Simulation summary

A (100) slab of ordered ZnSe0.8Te0.2 (I-4m2, tetragonal) (6.1 Å thick film) was studied in BLYP+D3(BJ), where its surface energy equals 0.75 J m⁻².
A (0001) slab of W4Ti (R-3m, rhombohedral) (13.8 Å thick film) was studied in PET-OMat-S (machine-learned potential), where its surface energy equals 3.32 J m⁻².
A (11-20) slab of ordered Mg0.5Zn0.5O (R3m, rhombohedral) (9.8 Å thick film) was studied in PET-OMAD-S (machine-learned potential), where its surface energy equals 1.23 J m⁻².
A (11-20) slab of ordered AlP0.5As0.5 (R3m, rhombohedral) (5.9 Å thick film) was studied in PET-OMAD-S+D3(BJ) (machine-learned potential), where its surface energy equals 1.19 J m⁻².
Within PBE+D3(BJ), a (001) slab of Al2CuMg (Cmcm, orthorhombic) (7.1 Å thick film) (remark: doubtful: it includes the strain energy of another functional's geometry) is found to have a surface energy of 1.70 J m⁻².
A (010) slab of ordered Hf0.5Zr0.5O2 (Pc, monoclinic) (5.0 Å thick film) was studied in BLYP (remark: doubtful: it includes the strain energy of another functional's geometry), where its surface energy equals 1.46 J m⁻².
Within PBE, a (001) slab of Ag2Mg (Cmcm, orthorhombic) (11.9 Å thick film) (remark: doubtful: it includes the strain energy of another functional's geometry) is found to have a surface energy of 0.73 J m⁻².
Within PET-OMat-S (machine-learned potential), a (100) slab of FeLiP (P4/nmm, tetragonal) (9.2 Å thick film) is found to have a surface energy of 1.51 J m⁻².